{"formula": "LaPdCuSi2", "sg": "I-4m2, #119", "xc": "r2SCAN", "width of hyperbolic range [eV]": 0.00, "mean interband ε2 from 800 to 2500 nm": 19}
{"formula": "NdHg2", "sg": "P6/mmm, #191", "xc": "r2SCAN", "width of hyperbolic range [eV]": 0.00, "mean interband ε2 from 800 to 2500 nm": 25}
{"formula": "MgRhGa", "sg": "P-6m2, #187", "xc": "r2SCAN", "width of hyperbolic range [eV]": 0.09, "mean interband ε2 from 800 to 2500 nm": 12}
{"formula": "V5MoRu2", "sg": "I4/mmm, #139", "xc": "r2SCAN", "width of hyperbolic range [eV]": 0.00, "mean interband ε2 from 800 to 2500 nm": 56}